compound & symmetry & system & theory & remark & result \\
\hline
In₈As₇Sb & I4̄2m, No. 121 & neutral antimony antisite on the arsenic site (site 2 of 3), 32-atom supercell & rev-vdW-DF2 & - & calculated gap between filled and empty levels 0.000 eV \\
AlFeCrHf & F4̄3m, No. 216 & neutral vacancy on the hafnium sublattice, 32-atom supercell & DFT (r2SCAN) & doubtful & net spin moment of the cell 16 μB; largest spin moment on one atom 3.179 μB \\
Ba2Cu2O3 & C2/m & (100) surface, 6.5 Å film & hybrid DFT (HSE06) & - & ionization energy 4.34 eV \\
NiIrSi & F4̄3m, No. 216 & zinc at the silicon position, substituted fraction x = 1/8 & DFT (r2SCAN) & - & density of states within about 0.4 eV of the Fermi level 0.485 states/eV per atom \\
GaOsNbMg (1 1 0) surface & F4̄3m, No. 216 & 15.5 Å thick film & DFT-PBEsol & - & work function 4.24 eV \\
SnGaMg₁₄ & P6̄m2, No. 187 & neutral nitrogen at an interstitial site, 32-atom supercell & vdW-DF3-opt2 & - & density of states within about 0.4 eV of the Fermi level 0.407 states/eV per atom \\
BaMgAuSiGe & C2221 & - & DFT (r2SCAN) & - & formation energy -0.54 eV/atom \\
CuO₂Br & - & (112̄0) thin film, ~9 Å thick, indexed on the ordered crystal's axes, outermost Cu replaced by Ni & DFT-PBEsol & - & net magnetic moment 0.16 μB/atom \\